Simulation summary

| Formula | Symmetry | Case | Method | Remark | Result |
|---|---|---|---|---|---|
| WN | P63mc | - | r²SCAN+rVV10 | - | electronic density of states near the Fermi level (within about 0.2 eV) 0.679 states/eV per atom; average v<sub>F</sub> 3.690 10⁵ m/s |
| BaHg2SnO5 | P3m1 | - | LDA | doubtful | electronic density of states near the Fermi level (within about 0.2 eV) 0.114 states/eV per atom |
| Si<sub>2</sub>CGe | P-4m2 | (001) in-plane biaxial strain of +2%, no out-of-plane cell relaxation | PBE+D3(BJ) | - | electronic density of states near the Fermi level (within about 0.2 eV) 0.168 states/eV per atom; energy difference ΔE with respect to the unstrained lattice 9.351 meV atom⁻¹; mean in-plane stress (negative in compression) 4.702 GPa |
| intermetallic TaMo | Cmmm | biaxially strained by +0.8% in the (001) plane | GGA-PBEsol | - | electronic density of states near the Fermi level (within about 0.2 eV) 0.683 states/eV per atom; average v<sub>F</sub> 6.862 10⁵ m/s; energy difference ΔE with respect to the unstrained lattice 2.196 meV atom⁻¹; mean in-plane stress (negative in compression) 2.518 GPa |
| Ti<sub>2</sub>CS<sub>2</sub> | I4/mmm | cell parameters taken from Hf<sub>2</sub>CS<sub>2</sub> | r²SCAN | doubtful | electronic density of states near the Fermi level (within about 0.2 eV) 0.278 states/eV per atom |
| HgSiBi2 | P3m1 | at 6 GPa | GGA-PBE | - | electronic density of states near the Fermi level (within about 0.2 eV) 0.473 states/eV per atom; average v<sub>F</sub> 5.303 10⁵ m/s |
| MoVS<sub>2</sub>Te<sub>2</sub> | P3m1 | - | LDA | - | electronic density of states near the Fermi level (within about 0.2 eV) 0.472 states/eV per atom; spin polarisation in the vicinity of the Fermi level -29.97 %; maximum local spin moment 0.444 Bohr magnetons |
| Zr3W3Sb2 | R32 | - | GGA-PBE | - | electronic density of states near the Fermi level (within about 0.2 eV) 0.471 states/eV per atom |
| intermetallic WNb | Imma | - | WC | - | electronic density of states near the Fermi level (within about 0.2 eV) 0.608 states/eV per atom; average v<sub>F</sub> 6.692 10⁵ m/s |
| Pb3Si | P-6m2 | - | vdW-DF-cx | - | electronic density of states near the Fermi level (within about 0.2 eV) 0.590 states/eV per atom |
| gallium selenide (Ga<sub>2</sub>Se<sub>3</sub>) | R-3m | - | vdW-DF-C09 | - | electronic density of states near the Fermi level (within about 0.2 eV) 0.188 states/eV per atom |
| tungsten tantalum nitride (W<sub>2</sub>TaN<sub>3</sub>) | P-6m2 | - | GGA-PBE | - | electronic density of states near the Fermi level (within about 0.2 eV) 0.467 states/eV per atom; direction-averaged Drude plasma frequency 5.835 eV; ħω_p,ab 6.226 eV; ρ × λ (directional average) 8.243 10⁻¹⁶ Ω m²; basal-plane ρλ 7.265 10⁻¹⁶ Ω m²; ρ<sub>0</sub> × λ (∥ c) 11.28 10⁻¹⁶ Ω m² |
| ordered Hf<sub>0.4</sub>Zr<sub>0.6</sub>C | R-3m | cell parameters taken from Hf<sub>2</sub>Ta<sub>3</sub>C<sub>5</sub> | GGA-PBEsol | - | electronic density of states near the Fermi level (within about 0.2 eV) 0.139 states/eV per atom |
| molybdenum tantalum selenide (MoTaSe<sub>4</sub>) | P-6m2 | - | rev-vdW-DF2 | - | electronic density of states near the Fermi level (within about 0.2 eV) 0.446 states/eV per atom |
| niobium titanium nitride (NbTiN<sub>2</sub>) | P4/mmm | (100) in-plane biaxial strain of +2%, no out-of-plane cell relaxation | GGA-PBEsol | - | electronic density of states near the Fermi level (within about 0.2 eV) 0.467 states/eV per atom; average v<sub>F</sub> 7.723 10⁵ m/s; energy difference ΔE with respect to the unstrained lattice 16.55 meV atom⁻¹; mean in-plane stress (negative in compression) 13.71 GPa |
| ordered Ta<sub>0.5</sub>Nb<sub>0.5</sub>Al<sub>3</sub> | P4/mmm | biaxially strained by +0.5% in the (001) plane | GGA-PBEsol | - | electronic density of states near the Fermi level (within about 0.2 eV) 0.134 states/eV per atom; energy difference ΔE with respect to the unstrained lattice 0.758 meV atom⁻¹; mean in-plane stress (negative in compression) 1.647 GPa |